DFT results

Formula, Space group, Method, Volume per atom [Å³/atom]
Ta-V compound Ta4V5, #139, DFT-PBEsol, 15.1